Calculated properties

NaFeGe2O6 pyroxene
functional: DFT-r2SCAN
remark: not the ground state
minimum nearest-neighbour distance: 1.730 Å